First-principles data

At the r²SCAN level, Se_S× (site 3 of 7) in rhombohedral ordered Cd0.875Hg0.125S0.875Se0.125 [R3m, No. 160] (48-atom supercell, referenced to the pure elements) shows an energy of formation of 0.15 eV.
According to PET-OMAD-S (machine-learned potential), Ca_i× in triclinic Ca9 In4 N1 [P-1, No. 2] (28-atom supercell, referenced to the pure elements) has an energy of formation of 1.18 eV.